Calculated properties

We ran DFT (PBEsol) on Al4ScSb2P3 (#1) and found that its average bond length from Sb to its 4 closest atoms is 2.690 angstrom.

When Ga3SbN2 (#36) is calculated with r2SCAN meta-GGA, the average bond length from Sb to its 4 closest atoms is 2.601 angstrom.

We ran r2SCAN meta-GGA on Ga2In2AsSbP2 (#6) and found that its average bond length from Sb to its 4 closest atoms is 2.696 angstrom and its average bond length from P to its 4 closest atoms is 2.471 angstrom.

When In2GaAlSbAs3 (P1) is calculated with HSE06 hybrid DFT, the average bond length from Sb to its 4 closest atoms is 2.710 angstrom.

When Ga5Al3Sb7As (Pm) is calculated with HSE06 hybrid DFT, the average bond length from Sb to its 4 closest atoms is 2.657 angstrom and the average bond length from As to its 4 closest atoms is 2.523 angstrom.

When In3P2Sb (#8) is calculated with r2SCAN meta-GGA, the average bond length from Sb to its 4 closest atoms is 2.764 angstrom.

We ran r2SCAN meta-GGA on Al3GaAs2Sb2 (#8) and found that its average bond length from Sb to its 4 closest atoms is 2.621 angstrom.

We ran HSE06 hybrid DFT on Cd2Si2PSb3 (#5) and found that its average bond length from Sb to its 4 closest atoms is 2.699 angstrom.

When BaMnNiSbAs (C2221) is calculated with DFT (PBEsol), the average bond length from Sb to its 4 closest atoms is 2.571 angstrom.

When In2Ga4AsP3BiSb (#5) is calculated with r2SCAN meta-GGA, the average bond length from Sb to its 4 closest atoms is 2.693 angstrom and the average bond length from Bi to its 4 closest atoms is 2.737 angstrom.

When ZnBeSi2Sb3P (#1) is calculated with DFT (PBEsol), the average bond length from Sb to its 4 closest atoms is 2.548 angstrom.

When Ga7N3Sb2As2 (#1) is calculated with HSE06 hybrid DFT, the average bond length from Sb to its 4 closest atoms is 2.585 angstrom.

We ran r2SCAN meta-GGA on AlGa3Sb2PN (#6) and found that its average bond length from Sb to its 4 closest atoms is 2.619 angstrom and its average bond length from P to its 4 closest atoms is 2.369 angstrom.

When Al2GaInSb4 (#8) is calculated with r2SCAN meta-GGA, the average bond length from Sb to its 4 closest atoms is 2.711 angstrom.

We ran r2SCAN meta-GGA on CdMgSi2Sb3P (#1) and found that its average bond length from Sb to its 4 closest atoms is 2.700 angstrom.

When AlIn3Sb2As2 (#25) is calculated with HSE06 hybrid DFT, the average bond length from Sb to its 4 closest atoms is 2.760 angstrom.

When In2SbP (#8) is calculated with r2SCAN meta-GGA, the average bond length from Sb to its 4 closest atoms is 2.790 angstrom and the average bond length from P to its 4 closest atoms is 2.613 angstrom.

We ran r2SCAN meta-GGA on InGa2Al3As4BiSb (#8) and found that its average bond length from Sb to its 4 closest atoms is 2.651 angstrom and its average bond length from Bi to its 4 closest atoms is 2.689 angstrom.

We ran r2SCAN meta-GGA on Mg2Si2PSb3 (C2) and found that its average bond length from Sb to its 4 closest atoms is 2.700 angstrom.